Task: estimate the HSE06 hybrid DFT result for Sn₂CuMgSb₄ [I4̄].
Answer: volume 32.1 Å³/atom

Task: estimate the r2SCAN meta-GGA result for Zn₄AuBa₅ [P4/mmm] (ε_[100] = +1.5%, uniaxial).
Answer: c lattice constant 20.46 Å, crystal density 5.652 g/cm^3, average nearest-neighbor distance 3.507 Å, minimum distance from Au to its nearest neighbors 3.476 Å, maximum first-shell Au–neighbour separation r_max 3.476 Å and mean transverse normal strain -0.395 %

Task: estimate the DFT (PBEsol) result for Sn₃Co₈Cu₄Si [R3̄m] (external pressure of 8 GPa).
Answer: spin polarization P close to the Fermi level -2.70 % and maximum spin magnetic moment on a single atom 0.141 μ_B

Task: estimate the PBEsol+D3 result for C₂₄H₂₂N₂O₄ [P1̄] (external pressure of 1.5 GPa).
Answer: harmonic mean of the directional hole effective masses 1.670 m_e

Q: What does DFT-LDA give for Ga₂CdZnBa [Imm2]?
A: The formation energy is -0.38 eV/atom.

Task: estimate the r2SCAN meta-GGA result for In2Au4BiSb [Amm2] (+1.6% uniaxial strain along [010], other dimensions held).
Answer: density of electronic states g(E) within roughly 0.4 eV on either side of the Fermi level 0.379 states/eV per atom and uniaxial stress (tension positive) 1.429 GPa

Q: What does HSE06 hybrid DFT give for Sn₃Pd₈ [C2/m] (ε_[100] = +4.5%, uniaxial)?
A: The computed band gap E_g is 0.00 eV.

Q: What does optB86b-vdW give for CdPtSr₂ [R3m] (remark: doubtful)?
A: The mean carrier speed at the Fermi energy is 4.491 10⁵ m/s.